First-principles data

Within r2SCAN meta-GGA, the nickel silver antimonide NiAgSb2 (P-3m1) is found to have a field gradient Vzz (Ni) of -1.34 ×10²¹ V/m², a field gradient's asymmetry (Ni) of 0.00, a quadrupole coupling size (Ni) of 5.25 MHz, a highest NQR line (Ni) of 2.62 MHz, a field gradient Vzz (Ag) of -6.85 ×10²¹ V/m² and a field gradient's asymmetry (Ag) of 0.00.
SrPdIO6 (C2) was studied in r2SCAN meta-GGA, where its field gradient Vzz (Sr) equals -4.99 ×10²¹ V/m², its field gradient's asymmetry (Sr) equals 0.09, its quadrupole coupling size (Sr) equals 36.8 MHz, its highest NQR line (Sr) equals 6.13 MHz, its field gradient Vzz (I) equals 3.66 ×10²¹ V/m² and its field gradient's asymmetry (I) equals 0.42.
the Sr-Mg-Sn compound SrMg5Sn2 (Immm) was studied in r2SCAN meta-GGA, where its field gradient Vzz (Sr) equals 4.04 ×10²¹ V/m², its field gradient's asymmetry (Sr) equals 0.04, its quadrupole coupling size (Sr) equals 29.8 MHz, its highest NQR line (Sr) equals 4.96 MHz, its field gradient Vzz (Sn) equals -3.94 ×10²¹ V/m² and its field gradient's asymmetry (Sn) equals 0.59.
Within r2SCAN meta-GGA, Zr4CN (I41md) is found to have a field gradient Vzz (C) of 0.62 ×10²¹ V/m², a field gradient's asymmetry (C) of 0.06, a field gradient Vzz (N) of -0.43 ×10²¹ V/m², a field gradient's asymmetry (N) of 0.29, a quadrupole coupling size (N) of 0.214 MHz and a highest NQR line (N) of 0.176 MHz.
YZrCu (C2/m) was studied in r2SCAN meta-GGA, where its field gradient Vzz (Cu) equals -5.01 ×10²¹ V/m², its field gradient's asymmetry (Cu) equals 0.64, its quadrupole coupling size (Cu) equals 26.7 MHz and its highest NQR line (Cu) equals 14.2 MHz.
Ac2H4Te (R-3m) was studied in r2SCAN meta-GGA, where its field gradient Vzz (Ac) equals 11.1 ×10²¹ V/m², its field gradient's asymmetry (Ac) equals 0.00, its field gradient Vzz (Te) equals 5.70 ×10²¹ V/m² and its field gradient's asymmetry (Te) equals 0.00.
Within r2SCAN meta-GGA, the Ti-Cu-Zn compound Ti2Cu4Zn (Immm) is found to have a field gradient Vzz (Ti) of 2.46 ×10²¹ V/m², a field gradient's asymmetry (Ti) of 0.33, a quadrupole coupling size (Ti) of 14.7 MHz, a highest NQR line (Ti) of 3.12 MHz, a field gradient Vzz (Zn) of -4.00 ×10²¹ V/m² and a field gradient's asymmetry (Zn) of 0.81.
Within r2SCAN+rVV10, the cesium protactinium oxide Cs6PaO6 (R-3) is found to have a field gradient Vzz (Cs) of -18.0 ×10²¹ V/m², a field gradient's asymmetry (Cs) of 0.71, a quadrupole coupling size (Cs) of 1.49 MHz, a highest NQR line (Cs) of 0.302 MHz, a field gradient Vzz (O) of 3.13 ×10²¹ V/m² and a field gradient's asymmetry (O) of 0.18.
Within r2SCAN+rVV10, the radium beryllium antimonide Ra2BeSb2 (Ibam) is found to have a field gradient Vzz (Sb) of -10.4 ×10²¹ V/m², a field gradient's asymmetry (Sb) of 0.20, a quadrupole coupling size (Sb) of 136 MHz and a highest NQR line (Sb) of 40.5 MHz.
the magnesium titanium oxide Mg2Ti4O9 (P-3c1) was studied in r2SCAN+U, where its field gradient Vzz (Mg) equals 0.53 ×10²¹ V/m², its field gradient's asymmetry (Mg) equals 0.00, its quadrupole coupling size (Mg) equals 2.57 MHz and its highest NQR line (Mg) equals 0.770 MHz.
Ca2Pt6P (C2/m) was studied in r2SCAN meta-GGA, where its field gradient Vzz (Ca) equals 0.88 ×10²¹ V/m², its field gradient's asymmetry (Ca) equals 0.00, its quadrupole coupling size (Ca) equals 0.867 MHz, its highest NQR line (Ca) equals 0.186 MHz, its field gradient Vzz (P) equals -2.54 ×10²¹ V/m² and its field gradient's asymmetry (P) equals 0.49.
the La-Ag-Sn compound LaAg2Sn2 (P4/nmm) was studied in r2SCAN meta-GGA, where its field gradient Vzz (La) equals 5.28 ×10²¹ V/m², its field gradient's asymmetry (La) equals 0.00, its quadrupole coupling size (La) equals 26.3 MHz and its highest NQR line (La) equals 5.63 MHz.
the Sr-Fe-Ga compound Sr2FeGa3 (P63/mmc) was studied in r2SCAN meta-GGA, where its field gradient Vzz (Ga) equals -6.98 ×10²¹ V/m², its field gradient's asymmetry (Ga) equals 0.31, its quadrupole coupling size (Ga) equals 28.8 MHz and its highest NQR line (Ga) equals 14.6 MHz.
Within r2SCAN+U, holmium nickel oxide (Pnma) is found to have a field gradient Vzz (Ni) of -0.97 ×10²¹ V/m², a field gradient's asymmetry (Ni) of 0.48, a quadrupole coupling size (Ni) of 3.80 MHz and a highest NQR line (Ni) of 1.97 MHz.
the La-Ru-Al compound LaRuAl3 (P63/mmc) was studied in r2SCAN meta-GGA, where its field gradient Vzz (Ru) equals -2.93 ×10²¹ V/m², its field gradient's asymmetry (Ru) equals 0.00, its quadrupole coupling size (Ru) equals 32.6 MHz and its highest NQR line (Ru) equals 9.77 MHz.
Mg2AgZn (P4/mmm) was studied in r2SCAN meta-GGA, where its field gradient Vzz (Mg) equals -0.27 ×10²¹ V/m², its field gradient's asymmetry (Mg) equals 0.83, its quadrupole coupling size (Mg) equals 1.31 MHz, its highest NQR line (Mg) equals 0.356 MHz, its field gradient Vzz (Ag) equals -0.90 ×10²¹ V/m² and its field gradient's asymmetry (Ag) equals 0.00.
Within r2SCAN+U, ferrous selenate (Pnma) is found to have a field gradient Vzz (Fe) of 15.5 ×10²¹ V/m², a field gradient's asymmetry (Fe) of 0.55, a field gradient Vzz (Se) of -1.53 ×10²¹ V/m² and a field gradient's asymmetry (Se) of 0.15.
Within r2SCAN+rVV10, C11H14ClNO2 (P21) is found to have a field gradient Vzz (N) of -7.15 ×10²¹ V/m², a field gradient's asymmetry (N) of 0.37, a quadrupole coupling size (N) of 3.53 MHz, a highest NQR line (N) of 2.98 MHz, a field gradient Vzz (Cl) of 34.7 ×10²¹ V/m² and a field gradient's asymmetry (Cl) of 0.12.
taaffeite (Mg3BeAl8O16) was studied in r2SCAN meta-GGA, where its field gradient Vzz (Be) equals -0.162 ×10²¹ V/m², its field gradient's asymmetry (Be) equals 0.00, its quadrupole coupling size (Be) equals 0.207 MHz and its highest NQR line (Be) equals 0.103 MHz.
CsTl2In3F12 (R-3m) was studied in r2SCAN meta-GGA, where its field gradient Vzz (Cs) equals 5.04 ×10²¹ V/m², its field gradient's asymmetry (Cs) equals 0.00, its quadrupole coupling size (Cs) equals 0.418 MHz, its highest NQR line (Cs) equals 0.090 MHz, its field gradient Vzz (Tl) equals -14.7 ×10²¹ V/m² and its field gradient's asymmetry (Tl) equals 0.00.
the rubidium thallium niobium oxide RbTl2NbO4 (Pmn21) was studied in r2SCAN+rVV10, where its field gradient Vzz (Nb) equals -5.53 ×10²¹ V/m², its field gradient's asymmetry (Nb) equals 0.16, its quadrupole coupling size (Nb) equals 42.8 MHz and its highest NQR line (Nb) equals 7.11 MHz.
Within r2SCAN meta-GGA, the strontium calcium ruthenium silicide SrCaRu2Si4 (Pm) is found to have a field gradient Vzz (Sr) of 0.69 ×10²¹ V/m², a field gradient's asymmetry (Sr) of 0.77, a quadrupole coupling size (Sr) of 5.12 MHz, a highest NQR line (Sr) of 0.811 MHz, a field gradient Vzz (Ca) of -0.21 ×10²¹ V/m² and a field gradient's asymmetry (Ca) of 0.54.
the Zr-Rh-Pd compound Zr2RhPd (Pmc21) was studied in r2SCAN meta-GGA, where its field gradient Vzz (Rh) equals 4.13 ×10²¹ V/m², its field gradient's asymmetry (Rh) equals 0.17, its field gradient Vzz (Pd) equals 6.86 ×10²¹ V/m², its field gradient's asymmetry (Pd) equals 0.13, its quadrupole coupling size (Pd) equals 109 MHz and its highest NQR line (Pd) equals 32.7 MHz.
the Ti-Nb-Rh compound TiNb4Rh5 (P4/mmm) was studied in r2SCAN meta-GGA, where its field gradient Vzz (Ti) equals 0.69 ×10²¹ V/m², its field gradient's asymmetry (Ti) equals 0.00, its quadrupole coupling size (Ti) equals 4.12 MHz and its highest NQR line (Ti) equals 0.882 MHz.